Computed values

Within PBEsol, Al2Ga2P3As [P3m1, trigonal] is found to have a heat of formation of -0.44 eV atom⁻¹.